Computed values

the reaction NHN* → NH* + N* on Ir(100) / non-spin-polarized r²SCAN+rVV10//rev-vdW-DF2 (remark: the same calculation in rev-vdW-DF2 missed its lab check; these minima needn't be the lowest) / forward activation energy from the local minimum immediately preceding the transition state 0.560 eV / reverse barrier height measured from the first local minimum past the saddle point 0.774 eV
wurtzite AlN [P63mc], Mg on Al's site next to Ti on Al's site, charge -1, spin 1/2, about Cs symmetry / PBEsol on HSE06 geometries / total spin population on the Al atoms 0.10 electrons / total spin population on the Mg atoms 0.01 electrons / total spin population on the N atoms 0.11 electrons / total spin population on the Ti atoms 0.79 electrons
Mg_W substitutional defect in amorphous W39Si23N38, averaged over sites / RPBE on r²SCAN geometries (remark: not checked against measurements; a learned potential made the glass) / substitution energy relative to bulk Mg and bulk W -0.40 eV
4H-carborundum, point defect La_Si, 4H structure, k site of the Si sublattice, charge-neutral, 1 unpaired spin, 1E20 defects/cm3, mean over crystal directions / r²SCAN + T-matrix and Boltzmann transport (remark: this method missed its lab check; leaves out scattering by the defect's spin or reorientation) / lattice thermal conductivity reduction at 300 K 72 % / added lattice thermal resistivity Δ(1/κ_L) at 300 K 5.9 m K/kW
a single Mn adatom at a close-packed step of Pt(100) / transition-state theory on PBEsol with r²SCAN+rVV10's prefactor (remark: the same calculation in r2SCAN+rVV10 missed its lab check on barriers) / ledge-diffusion hop rate per path along the step bottom at 25 °C 49 s⁻¹ / ledge-diffusion hop rate per path along the step bottom at 100 °C 7900 s⁻¹ / ledge-diffusion hop rate per path along the step bottom at 250 °C 2.6e+06 s⁻¹ / ledge-diffusion hop rate per path along the step bottom at 400 °C 6.4e+07 s⁻¹
molybdenum monophosphide [P-6m2], vacancy-assisted Cd migration, P-site substitutional–vacancy pair, vacancy also on the P site / RPBE on r²SCAN geometries (remark: not checked against measurements; activation energies built on it missed their lab check) / E_m in the (001) plane 1.71 eV / upper bound on the 3D migration barrier 4.08 eV / E_saddle,max (solute hops) − E_min (solute–vacancy pair) 1.63 eV
a-Si:H with C_H = 10 at.% (simulation cell: H12Si108), reaction Si-Si + HCl → Si-Cl + H-Si of one molecule with one Si-Si bond, representative 2.29 Å Si–Si bond, attacked Si with 1 H + 3 Si neighbours, leaving Si with 4 Si at 103°, 113°, 123° to the bond / PBE0-D3(BJ) on r²SCAN+rVV10 geometries (remark: barely checked against measurements; a learned potential made the glass; some cells of the glass have a lower form; probably about 0.2 eV too low, to judge by coupled cluster on molecules; the attacked bond doesn't fully break) / E(TS) − E(free molecule) − E(empty glass) 0.92 eV
gallium mononitride, S_N-Va_N complex, spin magnetic moments of 1 and 0 μB in charge states +1 and 0, respectively / r²SCAN + one-dimensional multiphonon theory with HSE06 coupling (remark: other routes probably dominate; such values missed their lab check badly, and real capture can be far faster) / hole trapping cross-section at 300 K, direct multiphonon mechanism, trap charge 0 before capture 3.5e-21 cm²
amorphous Ga-Zn oxide (Ga:Zn = 2:1), O atom (bonded to 2 Ga and 2 Zn; 2.81 Å from the defect) at interstitial H (charge -1; as a hydroxyl; nearest metals Zn at 2.3 Å, Ga at 2.4 Å, Zn at 2.9 Å, Ga at 2.9 Å and Ga at 3.1 Å) / r2SCAN (remark: such values missed their lab check; a learned potential made the glass; metals trap two of the electrons; includes a lasting rearrangement of the glass) / ¹⁷O quadrupolar coupling constant C_Q 2.27 MHz / η (EFG) 0.47
sulfur-doped 2H-MoSe2 (P63/mmc) at a doping level of 3.2×10²⁰ atoms/cm³ (1% Se-site substitution), layered bulk crystal, periodic neutral dopants, pristine r2SCAN+rVV10 cell, no SOC / TASK on r²SCAN+rVV10 geometries (remark: the same calculation in HSE06 missed its lab check) / calculated energy gap change due to doping, between the band edges of host character 0.001 eV
VN [P-6m2], Os migration by the interstitial mechanism / r2SCAN / Bader charge on Os in the most stable configuration 0.65 e / magnetic moment of the osmium atom in the minimum-energy configuration 0 μ_B / defect relaxation volume in the ground state 23.1 Å^3 / shortest Os-N distance in the lowest-energy state 1.96 Å / shortest Os-V distance in the lowest-energy state 2.18 Å
aminated monoclinic HfO2(001) slab with 3.8 NH2 and 3.8 OH per nm², both in bridge sites, surface Hf atom (bonded to 5 O and N, and to F of the adsorbate; 1.1 Å below the adsorbate-free surface's top heavy atom; Hf-O 2.02 to 2.31 Å, Hf-N 2.23 Å, Hf-adsorbate F 2.01 Å) beside reacted ClF3 (split into ClF (with no bond to the surface) and 2 × F (on Hf)), adsorbate coverage of 0.95 per nm² / HSE06 ΔSCF on r²SCAN+rVV10 geometries (remark: its lab check passed, but had no case like this; the surface is metastable, as it has a lower form; its calibration, in a metal, may not carry over; other products may be lower; less sure for a transition metal in a compound) / BE(Hf 4f7/2) relative to E_vac of the surface prior to adsorption (single-line experimental calibration) 20.65 eV